Simulation summary

When Cu2FeSSe2 (space group P3m1) (-1% uniaxial strain along [11-20]) is calculated with PET-OMat-S (machine-learned potential), the ΔE vs. the undeformed cell is -0.723 meV/atom and the uniaxial stress (tension positive) is -0.406 GPa. When cubic strontium calcium fluoride Sr<sub>3</sub>CaF<sub>8</sub> (space group #221) is calculated with DFT (PBE), the formation energy per atom is -3.9 eV per atom. We ran rigid-ion Morse (force field) on orthorhombic neodymium cobalt oxide Nd<sub>2</sub>CoO<sub>4</sub> (space group #69) (remark: not the ground state) and found that its volume per atom is 14 Å³ per atom. When Cu2SSe (space group P-6m2) (at 12 GPa) is calculated with DFT (PBEsol), the density of states within about 0.4 eV of the Fermi energy is 0.298 states/eV per atom. We ran HSE06@PBE on cubic cadmium magnesium gallium oxide CdMgGa<sub>4</sub>O<sub>8</sub> (space group #216) (+2% biaxial strain in the (001) plane) and found that its calculated electronic band gap is 3.7 eV. We ran DFT (PBE) on Pb2SSe (space group Pmmn) (remark: without LO-TO splitting) and found that its maximum zone-center phonon frequency (no LO-TO splitting) is 180 cm⁻¹. When a sheet of WMoS4 (+3.2% uniaxial strain along a shortest lattice vector) is calculated with HSE06@PBE, the calculated direct band gap is 2.233 eV. We ran vdW-DF on rhombohedral AlAuSbCl (space group #160) (at 1.5 GPa) and found that its volume per atom is 26 Å³ per atom. When trigonal cadmium zinc sulfide CdZn<sub>5</sub>S<sub>6</sub> (space group #156) (+2% biaxial strain in the (0001) plane) is calculated with Stillinger-Weber (force field), the volume per atom is 21 Å³ per atom. When rhombohedral magnesium zinc oxide MgZnO<sub>2</sub> (space group #166) (-1% uniaxial strain along [0001]) is calculated with DFT (r2SCAN), the ΔE vs. the undeformed cell is 0.892 meV/atom and the uniaxial stress (tension positive) is -2.988 GPa. When rhombohedral TaW<sub>3</sub> intermetallic (space group #166) is calculated with EAM (force field) (remark: doubtful: it relaxed to a cell whose proportions differ from the given one's by over 8%), the G<sub>Hill</sub> is 44.05 GPa, the modulus of elasticity (Hill average) is 120.0 GPa, the elastic stiffness c11 is 209.9 GPa, the elastic stiffness c12 is 142.8 GPa, the elastic stiffness c13 is 82.32 GPa and the elastic stiffness c33 is 268.1 GPa. When In2Hf2O7 (space group C2/m) is calculated with SevenNet-l3i5 (machine-learned potential), the formation energy per atom is -2.5 eV per atom.